Calculated properties

fourth transition state in the aqueous cleavage of the Si-O bond of SiF2-O in the ring SiF2O(SiH2O)4 (a cluster model of SiO2) by HF2⁻, 3 further explicit waters, etchant at 1 mol/L, associative path; at this point: Si-O breaks by ωB97M-V/SMD//B3LYP-D4 => Si-O Wiberg bond order (bond to the leaving group) 0.04, intrinsic atomic orbital charge on the central Si 2.03 e, intrinsic atomic orbital charge on the leaving O -0.92 e